First-principles data

O vacancy with 2 added H atoms near the amorphous HfO₂/amorphous In₃GaZn₂O₈ interface, 2.9 angstroms inside the In₃GaZn₂O₈ (amorphous) from interface 1; HISS (remark: one site in one model; shallow levels aren't counted; the passivant doesn't stay bonded at the defect; includes a wider rearrangement of the stack); most stable defect charge state with the Fermi energy at the amorphous In₃GaZn₂O₈ valence-band edge: 4 e; q at EF = E_CBM of amorphous In₃GaZn₂O₈: 2 e
O vacancy with 2 added H atoms near the amorphous Al₂O₃/amorphous In₃GaZn₂O₈ interface, 6.7 angstroms inside the In₃GaZn₂O₈ (amorphous) from interface 2; TASK (remark: one site in one model; shallow levels aren't counted; the passivant doesn't stay bonded at the defect; the defect moves or rebonds away from this site); most stable defect charge state with the Fermi energy at the amorphous In₃GaZn₂O₈ valence-band edge: 4 e; q at EF = E_CBM of amorphous In₃GaZn₂O₈: 2 e